* PbSi3GeC5 (R3m): r2SCAN+rVV10 hole effective mass (harmonic mean over directions) 0.571 m_e
* In4HgMgS8 (F-43m): r²SCAN hole effective mass (harmonic mean over directions) 1.202 m_e, Hill shear modulus 25.17 GPa, aggregate Young's modulus Y (VRH) 67.67 GPa, max. Γ phonon freq. (computed cell) 358.6 cm-1, HgIn2S4–MgIn2S4 mixing energy (I41/amd endmembers as reference) 0.857 meV atom⁻¹, Hill-averaged Poisson ratio 0.344
* ZnGeBr6 (R3): PBE+D3(BJ) (remark: doubtful) hole effective mass (harmonic mean over directions) 1.152 m_e
* 2H-WSSe, 2D sheet, 3-layer stack: PBE+D3(BJ) hole effective mass (harmonic mean over directions) 1.017 m_e
* TaBiInSbO8 (Cm): GGA-PBEsol hole effective mass (harmonic mean over directions) 2.301 m_e
* GeCSi6O16 (P-4): GGA-PBEsol (remark: doubtful) hole effective mass (harmonic mean over directions) 7.356 m_e
* AlInGa4As6 (C222): rSCAN hole effective mass (harmonic mean over directions) 0.108 m_e
* wulfenite (lead molybdate): r²SCAN hole effective mass (harmonic mean over directions) 1.346 m_e